First-principles data

LAK on r2SCAN geometries run on underdense amorphous InGaZnO₄ of density 5.24 g/cm³, O atom (bonded to 2 Ga and 1 Zn at 1.83 to 2.04 Å), defect-free quenched configuration #6 (remark: such values missed their lab check; a learned potential made the glass) finished: quadrupole coupling C_Q of ¹⁷O = 4.76 MHz